With PBEsol+DMFT, we obtain for hexagonal Ta2CoAl3 (P6_3/mmc) a max. long-lived d moment (PM state) of 0.274 μB, a largest unscreened (instantaneous) d-shell local moment of 1.404 μB and a quasiparticle mass renormalization of 1.235.
With evGW0@r2SCAN, we obtain for monoclinic La2TaNbO8 (C2) (+0.8% (100) biaxial strain) a calculated smallest direct gap of 6.163 eV.
Calculations on triclinic C6H5BrN2 (P-1) (at 4 GPa) with LDA (remark: doubtful) yield a harmonic mean of the directional hole effective masses of 4.849 m_e.
With SevenNet-0 (machine-learned potential), we obtain for NaLaTi2O6 (P4/mmm) (at 2.5 GPa) a volume of 11.8 Å^3/atom.
With r2SCAN, we obtain for trigonal Co5Ni2Si2Ge2 (P3m1) an enthalpy of formation of -0.19 eV per atom.
With r2SCAN, we obtain for tetragonal Au9ZnGa2 (P4/mmm) a reflectivity R(λ = 589 nm) of 68.16 %, a refractive index at 589 nm of 1.395, an extinction coefficient at 589 nm of 3.434, a refractive index at 193 nm of 1.522 and an extinction coefficient at 193 nm of 1.682.
With SevenNet-l3i5 (machine-learned potential), we obtain for rhombohedral LaScAl2O6 (R32) a volume of 10.5 Å^3/atom.
Calculations on orthorhombic ScAl4N5 (Imm2) with N12 yield an average electron effective mass of 0.53 m_e.
Calculations on rhombohedral B5PAs3Sb (R3m) (-1% (0001) biaxial strain) with r2SCAN yield a volume of 13.9 Å^3/atom.
Calculations on tetragonal RbMgLiTe2 (I-4m2) with r2SCAN yield an enthalpy of formation of -1.25 eV per atom.
Calculations on Ag2AuSb4 (C2/m) with LDA (remark: without LO-TO splitting) yield a top zone-centre optical mode of 168 cm⁻¹.
With rVV10, we obtain for triclinic C20H14N2O8 (P-1) (remark: without LO-TO splitting) a top zone-centre optical mode of 3132 cm⁻¹.
With r2SCAN, we obtain for orthorhombic FeIr3Ni2 (Cmmm) a net magnetic moment μ of 0.68 Bohr magnetons per atom.
Calculations on monoclinic Ca2HgO2Br2 (C2/m) with MS2 (remark: doubtful: it includes the strain energy of another functional's geometry) yield an enthalpy of formation of -2.04 eV per atom.
With PBEsol, we obtain for orthorhombic SrSnO3 (Pnma) (shear strain of +1.8% between the [001] and [010] directions) an average electron effective mass of 0.40 m_e.
With PBEsol, we obtain for Mg8Cu5AuGe2 (C2/m) (at 8 GPa) an electronic DOS in a window of about ±0.4 eV centered on the Fermi energy of 0.268 states/eV per atom.
Calculations on Hf2PdSi2 (C2/m) with PBEsol yield a bulk elastic modulus of 173 GPa.
Calculations on C10H5ClS3 (P-1) with HSE06+D3 yield an average electron effective mass of 3.53 m_e.
Calculations on trigonal Ti2TaV3C4 (P-3m1) (at 12 GPa) with PBEsol yield a net magnetic moment μ of 0.15 Bohr magnetons per atom.
With HSE06, we obtain for tetragonal Ba2AgSbO6 (I4/m) a calculated smallest direct gap of 2.245 eV.
With HSEsol, we obtain for Hf2RuAl3 (P63/mmc) (+3.6% uniaxial strain along [11-20]) an electronic DOS in a window of about ±0.4 eV centered on the Fermi energy of 0.526 states/eV per atom, a strain energy per atom of 12.65 meV/atom and a uniaxial normal stress (compression negative) of 7.038 GPa.
Calculations on monoclinic C2H4N2Se2 (P2_1/c) (at 0.5 GPa) with rVV10 yield a volume of 13.0 Å^3/atom.
Calculations on Sr2LaFe3O9 (P-3m1) (+1% biaxial strain in the (0001) plane) with SevenNet-l3i5 (machine-learned potential) yield a volume of 12.2 Å^3/atom.
With r2SCAN, we obtain for tetragonal Sc4In3N7 (I4/mmm) (ordered I4/mmm structure with 19% unlike-atom pairs) an energy per atom referenced to the I4mm atomic arrangement of -15.10 meV/atom.